Calculated properties

| compound | case | theory | remark | ΔE‡_elec(gas) contribution to ΔG‡ (25 °C) [kJ mol⁻¹] | continuum solvation component of the Gibbs free energy barrier at 25 °C [kJ mol⁻¹] | vibrational zero-point term in the activation Gibbs energy at T = 25 °C [kJ mol⁻¹] | thermal enthalpy part of the Gibbs energy barrier at 25 °C [kJ mol⁻¹] | −TΔS contribution to ΔG‡ at 25 °C [kJ mol⁻¹] |
|---|---|---|---|---|---|---|---|---|
| the aqueous cleavage of the B-O bond of B(OH)F-OSi(OH)3 (a cluster model of borosilicate glass) by HO2⁻ (keeping its O-O bond) | 3 further explicit waters, etchant at 1 mol/L, associative path | ωB97M-V/SMD//B3LYP-D4 | this method missed its lab check | 85.5 | 9.4 | -9.2 | 3.1 | -7.8 |
| the aqueous cleavage of the Cd-Se bond of Cd(OH)(H2O)2-SeH (a cluster model of CdSe) by HBr | 3 further explicit waters, etchant at 1 mol/L, its parts already together, a path on which the metal first binds the new group | ωB97M-V/SMD//B3LYP-D4 | this method missed its lab check; the metal has fewer neighbors than in many solids, so may react far more easily than its film; the metal may hold too few waters; ωB97M-V's barriers on metals are below measured ones | 115.3 | -61.2 | -5.0 | 0.6 | -1.2 |
| GeH(GeH₃)₂-GeH₃ as a germanium cluster model, Ge-Ge bond oxidized by H₂O₂(aq) with HF(aq) | 3 additional explicit water molecules, 1 M preassociated etchant, single-step oxidation | ωB97M-V/SMD//B3LYP-D4 | this method missed its lab check; B3LYP-D4 and ωB97M-V disagree, so the saddle may be misplaced; probably too high, as this functional overestimates saddles with a long O-O bond; ωB97M-V's barriers for Ge and SiGe are far above those from measured etch rates | 115.1 | 5.9 | -10.1 | 4.6 | 45.0 |
| aqueous scission of the Si-Si bond in SiHF-Si by water, assisted by NH₃, on the edge of a 10-atom silicon cage terminated with H, a cluster model of Si (100) | associative pathway, 3 additional explicit waters, etchant concentration 1 mol/L | ωB97M-V/SMD//B3LYP-D4 | this method missed its lab check | -25.4 | -8.6 | 2.7 | -1.0 | 58.9 |